{"formula": "Cs3Sc8S12", "sg": "P2/m, No. 10", "xc": "r2SCAN", "energy of formation [eV per atom]": -2.06}